{"formula": "HfAl4C4", "sg": "P-3m1", "case": "dilute Si solute", "xc": "r²SCAN", "remark": "it replaces Al", "dissolution enthalpy under solute-saturated conditions [eV]": -0.75, "misfit volume ΔV [Å³ per solute atom]": -4.6}
{"formula": "Hf2Si", "sg": "I4/mcm, no. 140", "case": "Ta at infinite dilution", "xc": "r²SCAN", "remark": "it replaces Hf", "dissolution enthalpy under solute-saturated conditions [eV]": 0.11, "misfit volume ΔV [Å³ per solute atom]": -4.9}
{"formula": "FeB-type TiB", "case": "Ni at infinite dilution", "xc": "r²SCAN", "remark": "it replaces B", "dissolution enthalpy under solute-saturated conditions [eV]": 1.61, "misfit volume ΔV [Å³ per solute atom]": 7.6}
{"formula": "CrB-type VB", "sg": "Cmcm, no. 63", "case": "dilute substitutional oxygen impurity at the boron site", "xc": "r²SCAN", "dissolution enthalpy under solute-saturated conditions [eV]": 3.23, "misfit volume ΔV [Å³ per solute atom]": 2.7}